Task: estimate the r2SCAN result for ZnGe(SO4)3 (space group R3c).
Answer: volume 12.5 Å³/atom